Mn(H2PO4)2·2H2O (space group P21/c), (011) surface, ending in half a plane of H4O2 over O, PO, H, HO, O, half a plane of H4O2 and H, from the bulk band edges by r2SCAN+U+rVV10 => valence band maximum below the vacuum level 5.44 eV